r²SCAN+rVV10//rev-vdW-DF2 predicts that the reaction Rh(cod)(Cp)* → Rh(cyclo[CH2CH2CHCHCH2CHCHCH])(Cp)* + H* on Rh(111) (cod: 1,5-cyclooctadiene) (remark: this method puts whole depositions too far uphill; a bond is so stretched that an adsorbate may be little more than its pieces; the slab's lower magnetic state isn't used) has a reaction energy with each species adsorbed separately of -1.82 eV. optB88-vdW//r²SCAN+rVV10 predicts that the reaction O-H* + HfCp(NMe2)3 → O-Hf(C5H5)(NMe2)2* + HNMe2 (HfCp(NMe2)3 = (cyclopentadienyl)tris(dimethylamido)hafnium) at a full inhibitor layer of methanesulfonic acid (bound by MeSO3H + OH* → CH3SO3* + H2O; 3.4 per nm²), less one molecule per cell, on amorphous SiO2 surface with an OH density of 4.1 nm⁻² (1.45 nm² surface unit cell) (remark: not checked against measurements; a spectator ligand has slipped on or left its metal; one patch of a glass that a learned potential made; the slab has a lower form) has a reaction energy to the adsorbed products, relative to the separated reactants of -0.77 eV. r²SCAN+rVV10//rev-vdW-DF2 predicts that the reaction C2H5* → C2H4* + H* on Si-terminated NiSi2(111) (remark: not checked against measurements) has a reaction energy with each species adsorbed separately of 0.53 eV. optB88-vdW//rev-vdW-DF2 predicts that the surface reaction pentane-2,4-dionate(a) → CH3CCHC(CH3)O(a) + O(a) over Co/Si-terminated CoSi(100) (acac: acetylacetonate) (remark: not checked against measurements) has a reaction energy with each species adsorbed separately of -0.04 eV. HSE06-D3(BJ)//r²SCAN+rVV10 predicts that the reaction aniline → NHPh* + H* (by N-H scission) on Cu2O(100) slab with 5.6 bridge-bonded OH per nm² (native Cu oxide model) (1.43 nm² surface unit cell) (remark: not checked against measurements) has a reaction energy to the adsorbed products, relative to the separated reactants of -1.00 eV. rev-vdW-DF2 predicts that CHNH2* → NH2* + CH* over the Si-terminated (011) facet of RhSi (MnP-type structure, b < a < c) (remark: not checked against measurements) has a reaction energy with each species adsorbed separately of -0.07 eV. rev-vdW-DF2 gives the reaction Mo(CH3C(CH2)(CH3)N)((CH3)3CN)(N(CH3)2)2* → Mo((CH3)3CN)(N(CH3)2)2* + CH3C(CH2)(CH3)N* on Mo(111) (remark: this method puts whole depositions too far uphill) a reaction energy with each species adsorbed separately of -1.62 eV. optB88-vdW//rev-vdW-DF2 gives the dissociation of adsorbed H2 into 2 H adatoms on Ru(10-15) with C2H5 preadsorbed at 5.9 nm⁻² (1.35 nm² surface supercell) (remark: not checked against measurements; the layer rearranges into a lower form than its reference; it may split as it lands; the search may have missed a lower arrangement of the layer) a reaction energy with each species adsorbed separately of -0.85 eV. r²SCAN+rVV10//rev-vdW-DF2 predicts that the reaction Ru(Me-amd)* → Ru(CH3NC(CH3)NCH2)* + H* on Ru/Si-terminated CsCl-type RuSi(110) (Me-amd: N,N'-dimethylacetamidinate) (remark: this method puts whole depositions too far uphill) has a reaction energy with each species adsorbed separately of 0.01 eV. rev-vdW-DF2//r²SCAN+rVV10 gives the reaction HfCl4 → HfCl3* + Cl* at a full inhibitor layer of HCOOH (bound by HCOOH + OH* → CHO2* + H2O; 6.7 per nm²), less one molecule per cell, on amorphous HfO2 surface with an OH density of 6.7 nm⁻² (1.19 nm² surface unit cell) (remark: not checked against measurements; one patch of a glass that a learned potential made; other bonds change too) a reaction energy to the adsorbed products, relative to the separated reactants of -1.29 eV. RPBE//r²SCAN+rVV10 gives the ligand transfer F* + Hhfac → hfac* + HF, which hands hfac to a top Mg atom (originally bonded to 5 F) on (110) facet of MgF2 (surface unit cell of 1.58 nm²) (remark: not checked against measurements; the product has a lower form) an energy change of reaction, separated reactants to products after desorption of 1.09 eV. r²SCAN+rVV10 gives the reaction Hf(NMe2)4 → C8H23HfN4* + H* (by C-H scission; Hf(NMe2)4 = tetrakis(dimethylamido)hafnium) at a full inhibitor layer of methanesulfonic acid (bound by MeSO3H → CH3SO3* + ½ H2; 6.1 per nm²) on clean W(110) surface (1.48 nm² surface unit cell) (remark: not checked against measurements; a product has no bond to the surface, and might desorb; includes a rearrangement of the surface; the inhibitors move aside, over an unknown barrier) a reaction energy to the adsorbed products, relative to the separated reactants of -0.36 eV. optB88-vdW//rev-vdW-DF2 gives the reaction Al(CH3)3Br* → Al(CH3)2Br* + CH3* on Al-terminated Al3Ta(110) (remark: this method puts whole depositions too far uphill) a reaction energy with each species adsorbed separately of -0.51 eV. RPBE//rev-vdW-DF2 predicts that the reaction NbH3(Cp)* → NbH3* + (Cp)* on Si-terminated NbSi2(10-12) (remark: this method puts whole depositions too far uphill; the surface itself rearranges) has a reaction energy with each species adsorbed separately of 1.72 eV. optB88-vdW//r²SCAN+rVV10 gives the reaction Mo(cht)(CO)3 → C10H7MoO3* + H* (by C-H scission; Mo(cht)(CO)3 = tricarbonyl(cycloheptatriene)molybdenum) on clean Cu(111) surface (0.88 nm² surface unit cell) (remark: not checked against measurements) a reaction energy to the adsorbed products, relative to the separated reactants of -0.57 eV. RPBE//rev-vdW-DF2 gives CH3C* → CH2C* + H* on Al/Rh-terminated RhAl(110) (remark: not checked against measurements) a reaction energy with each species adsorbed separately of 0.21 eV. r²SCAN+rVV10 gives the reaction N-H* + MoCl5 → N-MoCl4* + HCl at a full inhibitor layer of acetic acid (bound by AcOH + NH2* → C2H3O2* + NH3; 4.3 per nm²), less one molecule per cell, on amorphous Si3N4 with 4.3 NH2 and 4.3 NH per nm² (1.16 nm² cell) (remark: not checked against measurements; its edge-sharing tetrahedra may be unusually reactive; one patch of a glass that a learned potential made; the by-product is still bonded; the slab has a lower form) a ΔE_rxn from separated reactants to the byproduct-bound intermediate of -1.32 eV. r²SCAN+rVV10 gives the etch step *Ga + *OH + HF(g) + H2O(g) → *Ga-F + H2O(g) + H2O(g) (HF turning OH into H2O, with H2O as the proton's relay) on GaN (0001) face bearing H2O on one in four first-layer Ga atoms and OH on all the others (surface unit cell of 1.05 nm²) (remark: not checked against measurements; the polar slab has an unscreened field; the surface is metastable, as it has a lower form) an energy change of reaction, separated reactants to products after desorption of -0.26 eV, an energy of the separated products relative to the separated reactants, at the most favourable site found of -0.35 eV, an energy of reaction from the isolated reactants to the adsorbed products, without desorption of -1.10 eV and an energy change on desorption of both gaseous products of 0.84 eV. r²SCAN+rVV10//rev-vdW-DF2 gives the elementary step CCCCC* → CCCC* + C* on Al-terminated θ-phase CuAl2(001) (remark: not checked against measurements; the surface itself rearranges) a reaction energy with each species adsorbed separately of 0.62 eV. r²SCAN+rVV10 gives the reaction MoCl5 → MoCl4* + Cl* at a full inhibitor layer of thiophene (bound by thiophene → C4H3S* + ½ H2; 3.9 per nm²) on pristine (100) surface of TiN (1.78 nm² surface unit cell) (remark: not checked against measurements) a reaction energy to the adsorbed products, relative to the separated reactants of -1.96 eV. rev-vdW-DF2 gives the elementary step Al(C2H5)3* + TiBr4* → Al(C2H5)3Br* + TiBr3* on the Al-terminated (110) surface of γ-TiAl (remark: this method puts whole depositions too far uphill) a reaction energy with each species adsorbed separately of 0.38 eV. r²SCAN+rVV10//rev-vdW-DF2 predicts that decomposition of adsorbed CH2NCH2 to adsorbed CH2N and adsorbed CH2 on Hf/N-terminated HfN(100) (remark: not checked against measurements; the program warned about an electronic state) has a reaction energy with each species adsorbed separately of 0.12 eV. r²SCAN+rVV10//rev-vdW-DF2 gives N(CH3)2* dissociation into CH3NCH2* and H* on the Si-terminated C49-TiSi2(021) surface (a < c < b) (remark: not checked against measurements) a reaction energy with each species adsorbed separately of 0.28 eV. r²SCAN+rVV10 gives the reaction O-H* + GeH4 → O-GeH3* + H2 on amorphous Si2N2O surface terminated with 1.7 NH2, 3.4 OH and 3.4 NH groups per nm² (1.18 nm² surface unit cell) (remark: not checked against measurements; its edge-sharing tetrahedra may be unusually reactive; one patch of a glass that a learned potential made; the slab has a lower form) a reaction energy to the adsorbed products, relative to the separated reactants of -0.21 eV, a ΔEr for non-interacting reactants going to non-interacting products of -0.15 eV and a reaction energy for desorption of the gaseous product of 0.06 eV.